Computed values

melt-quenched amorphous InGaZnO4 (quench rate 270 K/ps), O atom (bonded to 2 In and 1 Ga; 3.63 Å from the defect) at an O vacancy holding one H (charge +1; as H on metal; the missing O was bonded to 2 In and 2 Ga; nearest metals Ga at 1.8 Å, In at 2.1 Å, Ga at 2.3 Å, In at 2.5 Å and In at 3.6 Å) | HSE06 on r2SCAN geometries (remark: such values missed their lab check; a learned potential made the glass) | nuclear quadrupole coupling constant C_Q of ¹⁷O 5.31 MHz